First-principles data

According to r2SCAN+rVV10, InGeAsS (space group P3m1) has an E_exf of 16.1 meV/Å², an energy per atom required to isolate a layer from the bulk of 51 meV atom⁻¹, an exfoliation energy E_exf referenced to a more stable stacking sequence of 16.6 meV/Å², a vacuum level difference between the two sides of the monolayer of 0.17 eV and a monolayer thickness excluding van der Waals radii of 4.94 Å.
According to r2SCAN+rVV10, ZrSnBr6 (space group C2/m) has an E_exf of 12.7 meV/Å², an energy per atom required to isolate a layer from the bulk of 73 meV atom⁻¹, a monolayer ionization energy of 6.40 eV and a monolayer EA of 4.34 eV.
According to r2SCAN+rVV10, bismuth oxyselenide (space group C2/c) has an E_exf of 41.5 meV/Å², an energy per atom required to isolate a layer from the bulk of 196 meV atom⁻¹ and a rigid-layer exfoliation energy of 50.6 meV/Å².
At the r2SCAN+rVV10 level, TlGa2PaCl8 (space group P2/m) shows an E_exf of 9.9 meV/Å², an energy per atom required to isolate a layer from the bulk of 59 meV atom⁻¹ and a rigid-layer exfoliation energy of 11.9 meV/Å².
According to r2SCAN+rVV10, CuC4NH3I (space group P-1) has an E_exf of 16.2 meV/Å², an energy per atom required to isolate a layer from the bulk of 30 meV atom⁻¹, a monolayer ionization energy of 4.40 eV and a monolayer EA of 3.60 eV.
According to r2SCAN+rVV10, Y2Te5 (space group Cmcm) has an E_exf of 23.1 meV/Å², an energy per atom required to isolate a layer from the bulk of 31 meV atom⁻¹, a monolayer DOS at E_F of 0.16 per eV per atom, a Φ_monolayer of 4.92 eV and a monolayer thickness excluding van der Waals radii of 18.05 Å.
According to r2SCAN+rVV10, Sn3TeSeS (space group P21/m) has an E_exf of 31.0 meV/Å², an energy per atom required to isolate a layer from the bulk of 107 meV atom⁻¹, a monolayer ionization energy of 4.64 eV and a monolayer EA of 3.39 eV.
According to r2SCAN+rVV10, strontium monocarbide (space group C2/m) has an E_exf of 59.4 meV/Å², an energy per atom required to isolate a layer from the bulk of 227 meV atom⁻¹, an exfoliation energy E_exf referenced to a more stable stacking sequence of 60.5 meV/Å², a monolayer DOS at E_F of 0.48 per eV per atom and a Φ_monolayer of 3.41 eV.
At the r2SCAN+rVV10 level, AuInS2 (space group Ibam) shows an E_exf of 23.0 meV/Å², an energy per atom required to isolate a layer from the bulk of 124 meV atom⁻¹, a monolayer ionization energy of 6.33 eV and a monolayer EA of 3.34 eV.
At the r2SCAN+rVV10 level, BiGaCl (space group P-1) shows an E_exf of 15.0 meV/Å², an energy per atom required to isolate a layer from the bulk of 91 meV atom⁻¹, a rigid-layer exfoliation energy of 20.5 meV/Å² and a monolayer ionization energy of 5.07 eV.
At the r2SCAN+rVV10 level, KHSe3 (space group P-1) shows an E_exf of 15.8 meV/Å², an energy per atom required to isolate a layer from the bulk of 64 meV atom⁻¹, a rigid-layer exfoliation energy of 19.0 meV/Å² and a monolayer ionization energy of 5.02 eV.
According to r2SCAN+rVV10, nickel disulfide (space group P21/c) has an E_exf of 28.4 meV/Å², an energy per atom required to isolate a layer from the bulk of 132 meV atom⁻¹, a monolayer ionization energy of 5.45 eV and a monolayer EA of 4.36 eV.
According to r2SCAN+rVV10, Ba6Ag2Ga (space group Fmmm) has an E_exf of 43.7 meV/Å², an energy per atom required to isolate a layer from the bulk of 245 meV atom⁻¹, a monolayer DOS at E_F of 0.80 per eV per atom, a Φ_monolayer of 2.77 eV and a monolayer total magnetic moment of 2.15 μB per formula unit.
At the r2SCAN+rVV10 level, Sr6IrN (space group C2/m) shows an E_exf of 46.2 meV/Å², an energy per atom required to isolate a layer from the bulk of 272 meV atom⁻¹, a monolayer DOS at E_F of 0.80 per eV per atom, a Φ_monolayer of 2.58 eV and a monolayer thickness excluding van der Waals radii of 3.64 Å.
According to r2SCAN+rVV10, Zr2PS2 (space group R-3m) has an E_exf of 20.8 meV/Å², an energy per atom required to isolate a layer from the bulk of 49 meV atom⁻¹, a monolayer DOS at E_F of 0.33 per eV per atom, a Φ_monolayer of 5.58 eV and a monolayer thickness excluding van der Waals radii of 6.02 Å.
At the r2SCAN+rVV10 level, C8H6CaO5 (space group P21/c) shows an E_exf of 16.2 meV/Å², an energy per atom required to isolate a layer from the bulk of 16 meV atom⁻¹, a monolayer ionization energy of 5.79 eV and a monolayer EA of 1.75 eV.
According to r2SCAN+rVV10, Ba2Ni2Ge (space group R-3m) has an E_exf of 49.1 meV/Å², an energy per atom required to isolate a layer from the bulk of 146 meV atom⁻¹, a monolayer DOS at E_F of 0.76 per eV per atom, a Φ_monolayer of 2.93 eV and a monolayer total magnetic moment of 1.01 μB per formula unit.
According to r2SCAN+rVV10, Rb2Ag3Cl8 (space group P4/mmm) has an E_exf of 12.3 meV/Å², an energy per atom required to isolate a layer from the bulk of 23 meV atom⁻¹, an exfoliation energy E_exf referenced to a more stable stacking sequence of 30.4 meV/Å², a monolayer DOS at E_F of 0.21 per eV per atom and a Φ_monolayer of 6.75 eV.
At the r2SCAN+rVV10 level, TaRuTe4 (space group Pmn21) shows an E_exf of 23.6 meV/Å², an energy per atom required to isolate a layer from the bulk of 92 meV atom⁻¹, a monolayer DOS at E_F of 0.27 per eV per atom, a Φ_monolayer of 4.83 eV and a monolayer thickness excluding van der Waals radii of 4.10 Å.
At the r2SCAN+rVV10 level, Bi2SbAs (space group R3m) shows an E_exf of 30.7 meV/Å², an energy per atom required to isolate a layer from the bulk of 117 meV atom⁻¹, an exfoliation energy E_exf referenced to a more stable stacking sequence of 37.9 meV/Å² and a vacuum level difference between the two sides of the monolayer of 0.98 eV.
At the r2SCAN+rVV10 level, YbSnBr4 (space group P2/m) shows an E_exf of 11.2 meV/Å², an energy per atom required to isolate a layer from the bulk of 59 meV atom⁻¹, a monolayer ionization energy of 3.77 eV and a monolayer EA of 3.40 eV.
At the r2SCAN+rVV10 level, Ca2RhAl (space group R3m) shows an E_exf of 46.6 meV/Å², an energy per atom required to isolate a layer from the bulk of 176 meV atom⁻¹, a monolayer DOS at E_F of 0.70 per eV per atom, a Φ_monolayer of 2.93 eV and a monolayer thickness excluding van der Waals radii of 3.78 Å.
According to r2SCAN+U+rVV10, Fe2(C2O4)(HPO4)2·2H2O (space group P-1) has an E_exf of 32.2 meV/Å², an energy per atom required to isolate a layer from the bulk of 58 meV atom⁻¹, a rigid-layer exfoliation energy of 46.0 meV/Å² and a monolayer ionization energy of 7.29 eV.
According to r2SCAN+rVV10, CuNiTe (space group C2/m) has an E_exf of 29.1 meV/Å², an energy per atom required to isolate a layer from the bulk of 67 meV atom⁻¹, a monolayer DOS at E_F of 0.55 per eV per atom, a Φ_monolayer of 4.35 eV and a monolayer thickness excluding van der Waals radii of 4.47 Å.